First-principles data

According to DFT (PBEsol), a (101)-oriented Ni₂PdPtFe₂ surface (P4/mmm, #123) (7.7 Å film) has an E_surf of 2.3 J/m².